DFT results

Nb₂Mo₂O₁₁ (R-3m)
functional: optB86b-vdW
remark: doubtful
hole conductivity effective mass (directional harmonic mean): 2.337 m0

Mg2GeO4 (Fddd), (001) surface, 5.4 Å film
functional: r²SCAN
electron affinity (EA): 3.33 eV

(110) Fe₃Co₂Pd surface (P4/mmm), 3.8 Å thick film
functional: HSE06
work function: 4.89 eV

FeCo₅Al₄, (110) surface slab, thickness ≈ 8 Å, Ga substituted for the outermost Al
functional: PBEsol
work function: 4.96 eV

Nb2Mo2S7Se (Cm)
functional: r2SCAN+D3(BJ)
mass per unit volume: 4.972 g/cc
average nearest-neighbor distance ⟨dNN⟩: 2.428 Å
a-axis lattice constant: 25.09 Å
b lattice parameter: 3.276 Å
cell parameter along the c axis: 5.678 Å
β (conventional cell): 102.9 degrees

half-Heusler TiIrAs (F-43m)
functional: HSE06
electron band mass: 0.28 m0

Ta2Al (I41/amd)
functional: r2SCAN+SOC
DOS within ~0.4 eV of EF: 0.492 states/eV per atom

SrAu₂SnSe₄ (I222)
functional: r²SCAN
computed min. direct gap: 1.274 eV